Computed values

amorphous In-Ga-Zn oxide (In:Ga:Zn = 1:3:6), Zn atom (neighbours O at 1.92, 1.93 and 1.99 Å; H at 1.73 Å; nearest metal Zn at 2.88 Å; 1.73 Å from the defect) at interstitial H (charge 0; as H on metal; nearest metals Zn at 1.7 Å, Zn at 1.7 Å, Zn at 2.8 Å, Zn at 3.0 Å and Zn at 3.1 Å); DFT-r2SCAN (remark: a learned potential made the glass; the structure isn't a minimum in HSE06; the isotropic part lacks core polarization; this form is never the stable one in HSE06); ⁶⁷Zn isotropic hf coupling -24.7 MHz; ⁶⁷Zn hyperfine principal value (smallest in magnitude) -14.0 MHz; ⁶⁷Zn hyperfine principal value (intermediate in magnitude) -28.3 MHz; principal value of A(⁶⁷Zn) with the largest magnitude -31.8 MHz